Q: What does r²SCAN give for HfP$_2$Sr (R$\bar{3}$m, No. 166)?
A: The magnetic moment per atom is 0.00 μ_B/atom.

Q: What does r2SCAN+rVV10 give for Pb$_3$S$_4$Sr (R$\bar{3}$m, No. 166)?
A: The magnetic moment per atom is 0.00 μ_B/atom.

Task: estimate the r2SCAN+rVV10 result for Mg$_2$S$_3$Zn (Cmc2$_1$, No. 36).
Answer: magnetic moment per atom 0.00 μ_B/atom

Task: estimate the r²SCAN result for eta-Mo3Mn3C.
Answer: magnetic moment per atom 0.41 μ_B/atom

Task: estimate the r2SCAN+rVV10 result for sodium hexafluorocobaltate(III) (P2$_1$/c, No. 14).
Answer: magnetic moment per atom 0.00 μ_B/atom

Q: What does r²SCAN give for La3Ta2N6 (I4/mmm)?
A: The magnetic moment per atom is 0.00 μ_B/atom.

Q: What does r2SCAN+rVV10 give for tetragonal RhTi (remark: the magnetic order is undecided)?
A: The magnetic moment per atom is 0.00 μ_B/atom.

Q: What does r²SCAN give for Ga$_4$PdRu$_3$ (Pmmm, No. 47)?
A: The magnetic moment per atom is 0.00 μ_B/atom.

Q: What does r²SCAN give for Tm$_3$Zr (P6$_3$/mmc, No. 194) (remark: 4f moments left out)?
A: The magnetic moment per atom is 0.41 μ_B/atom.

Q: What does r2SCAN+U give for HfO$_4$V (P2/c, No. 13)?
A: The magnetic moment per atom is 0.00 μ_B/atom.

Q: What does r²SCAN give for FeCo3B4 (Pm) (remark: the magnetic order is undecided)?
A: The magnetic moment per atom is 0.13 μ_B/atom.

Q: What does r²SCAN give for BeCu$_2$S$_4$Si (I$\bar{4}$2m, No. 121)?
A: The magnetic moment per atom is 0.00 μ_B/atom.

Q: What does r2SCAN+rVV10 give for LaSe$_2$Tl (R$\bar{3}$m, No. 166)?
A: The magnetic moment per atom is 0.00 μ_B/atom.

Task: estimate the r2SCAN+U result for wolframite-type nickel molybdate.
Answer: magnetic moment per atom 0.00 μ_B/atom

Task: estimate the r²SCAN result for CoFe$_4$Si (P4/mmm, No. 123).
Answer: magnetic moment per atom 0.00 μ_B/atom

Task: estimate the r²SCAN result for Zr2ReIn (Fm-3m).
Answer: magnetic moment per atom 0.00 μ_B/atom

Task: estimate the r²SCAN result for Cu$_4$P$_3$Se$_4$ (P$\bar{1}$, No. 2).
Answer: magnetic moment per atom 0.00 μ_B/atom

Q: What does r²SCAN give for AsLiSr (Pnma, No. 62)?
A: The magnetic moment per atom is 0.00 μ_B/atom.

Q: What does r²SCAN give for LaNaO$_4$Ti (P4/nmm, No. 129)?
A: The magnetic moment per atom is 0.00 μ_B/atom.

Q: What does r²SCAN give for TiAl3-type Ga$_3$Hf?
A: The magnetic moment per atom is 0.00 μ_B/atom.

Q: What does r²SCAN give for α-BaCu$_4$S$_3$?
A: The magnetic moment per atom is 0.00 μ_B/atom.

Q: What does r²SCAN give for Ru$_5$Si$_4$Ti (R$\bar{3}$m, No. 166)?
A: The magnetic moment per atom is 0.00 μ_B/atom.

Q: What does r²SCAN give for BrCl$_2$Na$_3$ (P$\bar{3}$m1, No. 164)?
A: The magnetic moment per atom is 0.00 μ_B/atom.

Task: estimate the HSE06 result for ordered Mg$_{0.25}$Zn$_{0.75}$Se (I$\bar{4}$2m, No. 121).
Answer: magnetic moment per atom 0.00 μ_B/atom

Q: What does LAK give for KZnP (P63/mmc)?
A: The magnetic moment per atom is 0.00 μ_B/atom.

Task: estimate the r²SCAN result for GdPdZn (Pnma, No. 62).
Answer: magnetic moment per atom 0.00 μ_B/atom

Task: estimate the r²SCAN result for orthorhombic Sr2Ge (Pnma).
Answer: magnetic moment per atom 0.00 μ_B/atom

Q: What does r²SCAN give for magnesium phosphide (P$\bar{3}$m1, No. 164)?
A: The magnetic moment per atom is 0.00 μ_B/atom.

Task: estimate the r²SCAN result for N$_3$ScY$_2$ (P$\bar{3}$m1, No. 164).
Answer: magnetic moment per atom 0.00 μ_B/atom

Q: What does r²SCAN give for CrIr3 (Pm-3m)?
A: The magnetic moment per atom is 0.33 μ_B/atom.

Task: estimate the r²SCAN result for Sr4Ac (R-3m).
Answer: magnetic moment per atom 0.00 μ_B/atom

Task: estimate the r²SCAN result for K4ZnP2 (R-3m).
Answer: magnetic moment per atom 0.00 μ_B/atom